* MnSnSb₂O₈ (space group Cmmm): DFT (PBEsol) (remark: not the ground state) compression modulus 171 GPa
* Cr₂GaN (space group R3m): PET-OMat-S (machine-learned potential) compression modulus 151 GPa
* HfNbTi₂C₄ (space group Cm): SevenNet-0 (machine-learned potential) compression modulus 261 GPa
* Ca3SO5 (space group Imm2): r2SCAN meta-GGA compression modulus 77 GPa
* W3B2 (space group P4/mbm): PET-MAD-S 1.6 (machine-learned potential) compression modulus 278 GPa
* Zr₆AlGaP (space group P6̄): HSE06 hybrid DFT compression modulus 125 GPa
* MgAgInSe₂S (space group Cm): DFT (PBEsol) compression modulus 54 GPa
* CsPbI₃ (space group Cmcm): PET-OMAD-S (machine-learned potential) compression modulus 13 GPa [experimental value: CsPbI3 (orthorhombic Pnma): bulk modulus = 27.7 GPa (298 K, synchrotron XRD)]